- melt-quenched amorphous Si73H27 (mass density 2.068 g cm⁻³): r2SCAN+rVV10 (remark: a learned potential made the glass; this method failed its lab check; its conductivities tend to be low) Allen-Feldman thermal conductivity (100 K) 0.340 W/(m K), Allen-Feldman thermal conductivity (150 K) 0.436 W/(m K), Allen-Feldman thermal conductivity (200 K) 0.493 W/(m K), Allen-Feldman thermal conductivity (250 K) 0.529 W/(m K), Allen-Feldman thermal conductivity (400 K) 0.577 W/(m K), Allen-Feldman thermal conductivity (500 K) 0.591 W/(m K)
- melt-quenched amorphous Ge25Sb9Te5Se61 (at.%): r2SCAN+rVV10 (remark: a learned potential made the glass; this method failed its lab check; its conductivities tend to be low) Allen-Feldman thermal conductivity (100 K) 0.129 W/(m K), Allen-Feldman thermal conductivity (150 K) 0.137 W/(m K), Allen-Feldman thermal conductivity (200 K) 0.141 W/(m K), Allen-Feldman thermal conductivity (250 K) 0.143 W/(m K), Allen-Feldman thermal conductivity (400 K) 0.145 W/(m K), Allen-Feldman thermal conductivity (500 K) 0.146 W/(m K)
- amorphous As40Te34Se26: r2SCAN+rVV10 (remark: a learned potential made the glass; this method failed its lab check; its conductivities tend to be low) Allen-Feldman thermal conductivity (600 K) 0.133 W/(m K)
- melt-quenched amorphous (HfO2)0.67(SiO2)0.27(ZrO2)0.06: r2SCAN+rVV10 (remark: a learned potential made the glass; this method failed its lab check; its conductivities tend to be low) Allen-Feldman thermal conductivity (600 K) 0.814 W/(m K)
- amorphous Mg38Al31Si20Na11 oxide: r2SCAN+rVV10 (remark: a learned potential made the glass; this method failed its lab check; its conductivities tend to be low) Allen-Feldman thermal conductivity (100 K) 0.511 W/(m K), Allen-Feldman thermal conductivity (150 K) 0.755 W/(m K), Allen-Feldman thermal conductivity (200 K) 0.925 W/(m K), Allen-Feldman thermal conductivity (250 K) 1.04 W/(m K), Allen-Feldman thermal conductivity (400 K) 1.23 W/(m K), Allen-Feldman thermal conductivity (500 K) 1.29 W/(m K)
- amorphous Ta87La7Hf6 oxide: r2SCAN+rVV10 (remark: a learned potential made the glass; this method failed its lab check; its conductivities tend to be low) Allen-Feldman thermal conductivity (600 K) 0.796 W/(m K)
- amorphous As13Sb10Te53Se24: r2SCAN+rVV10 (remark: a learned potential made the glass; this method failed its lab check; its conductivities tend to be low) Allen-Feldman thermal conductivity (600 K) 0.143 W/(m K)
- melt-quenched amorphous Ge45As17Se38 (at.%): r2SCAN+rVV10 (remark: a learned potential made the glass; this method failed its lab check; its conductivities tend to be low) Allen-Feldman thermal conductivity (100 K) 0.183 W/(m K), Allen-Feldman thermal conductivity (150 K) 0.197 W/(m K), Allen-Feldman thermal conductivity (200 K) 0.203 W/(m K), Allen-Feldman thermal conductivity (250 K) 0.206 W/(m K), Allen-Feldman thermal conductivity (400 K) 0.210 W/(m K), Allen-Feldman thermal conductivity (500 K) 0.211 W/(m K)
- melt-quenched amorphous (HfO2)0.93(SiO2)0.07: r2SCAN+rVV10 (remark: a learned potential made the glass; this method failed its lab check; its conductivities tend to be low) Allen-Feldman thermal conductivity (600 K) 0.957 W/(m K)
- melt-quenched amorphous (Al2O3)0.312(Ta2O5)0.288(TiO2)0.4: r2SCAN+rVV10 (remark: a learned potential made the glass; this method failed its lab check; its conductivities tend to be low) Allen-Feldman thermal conductivity (600 K) 1.08 W/(m K)
- melt-quenched amorphous Ge14Te16Se23S47 (at.%): r2SCAN+rVV10 (remark: a learned potential made the glass; this method failed its lab check; its conductivities tend to be low) Allen-Feldman thermal conductivity (100 K) 0.123 W/(m K), Allen-Feldman thermal conductivity (150 K) 0.130 W/(m K), Allen-Feldman thermal conductivity (200 K) 0.134 W/(m K), Allen-Feldman thermal conductivity (250 K) 0.135 W/(m K), Allen-Feldman thermal conductivity (400 K) 0.138 W/(m K), Allen-Feldman thermal conductivity (500 K) 0.138 W/(m K)
- melt-quenched amorphous Ga29Ge13Se58 (at.%): r2SCAN+rVV10 (remark: a learned potential made the glass; this method failed its lab check; its conductivities tend to be low) Allen-Feldman thermal conductivity (100 K) 0.189 W/(m K), Allen-Feldman thermal conductivity (150 K) 0.208 W/(m K), Allen-Feldman thermal conductivity (200 K) 0.216 W/(m K), Allen-Feldman thermal conductivity (250 K) 0.221 W/(m K), Allen-Feldman thermal conductivity (400 K) 0.226 W/(m K), Allen-Feldman thermal conductivity (500 K) 0.227 W/(m K)
- melt-quenched amorphous Si30Te70 (at.%): r2SCAN+rVV10 (remark: a learned potential made the glass; this method failed its lab check; its conductivities tend to be low) Allen-Feldman thermal conductivity (600 K) 0.113 W/(m K)
- melt-quenched amorphous (SiO2)0.857(P2O5)0.143: r2SCAN+rVV10 (remark: a learned potential made the glass; this method failed its lab check; its conductivities tend to be low) Allen-Feldman thermal conductivity (600 K) 0.976 W/(m K)
- melt-quenched amorphous Sb24S76 (at.%): r2SCAN+rVV10 (remark: a learned potential made the glass; this method failed its lab check; its conductivities tend to be low) Allen-Feldman thermal conductivity (600 K) 0.179 W/(m K)
- melt-quenched amorphous Si74C26 (at.%, mass density 2.414 g cm⁻³): r2SCAN+rVV10 (remark: a learned potential made the glass; this method failed its lab check; its conductivities tend to be low) Allen-Feldman thermal conductivity (100 K) 0.419 W/(m K), Allen-Feldman thermal conductivity (150 K) 0.592 W/(m K), Allen-Feldman thermal conductivity (200 K) 0.698 W/(m K), Allen-Feldman thermal conductivity (250 K) 0.763 W/(m K), Allen-Feldman thermal conductivity (400 K) 0.853 W/(m K), Allen-Feldman thermal conductivity (500 K) 0.878 W/(m K)